DFT results

1. monoclinic hafnium oxide, pair made of interstitial copper and aluminum on the hafnium site, net charge +2 e: r²SCAN (remark: such values missed their lab check, which had only other elements) initial-state Hf 4f binding-energy shift from the perfect crystal (one atom 3.2 Å from the defect's centre) 0.37 eV, initial-state Hf 4f binding-energy shift from the perfect crystal (one atom 3.3 Å from the defect's centre) 0.72 eV, initial-state Hf 4f binding-energy shift from the perfect crystal (one atom 3.6 Å from the defect's centre) 0.58 eV, initial-state Hf 4f binding-energy shift from the perfect crystal (one atom 3.9 Å from the defect's centre) 0.58 eV, initial-state Hf 4f binding-energy shift from the perfect crystal (one atom 4.3 Å from the defect's centre) 0.26 eV